First-principles data

With r2SCAN ΔSCF on r2SCAN+rVV10 geometries, we obtain for an N atom (in C6H18HfN3; bonded to 2 C and Hf, and to Hf of the surface) of the adsorbed product of the step O-H* + Hf(NMe2)4 → O-Hf(NMe2)3* + HNMe2 on amorphous HfO$_{2}$ with 6.7 OH groups/nm² (θ = 0.84 nm⁻²) (remark: not checked against measurements; one small patch, and a learned potential made the glass; the product may have lower forms) a shift of the nitrogen 1s binding energy from that of nitrogen bonded to 2 C and one Hf in tetrakis(dimethylamino)hafnium vapour of -0.60 eV, an initial-state (IS) shift of the N 1s core-electron binding energy from that of N attached to 2 C and Hf in gaseous Hf[N(CH₃)₂]₄ of 0.34 eV and a final-state contribution to the N 1s binding energy shift relative to N bonded to 2 C and Hf in gas-phase Hf(NMe2)4 of -0.94 eV.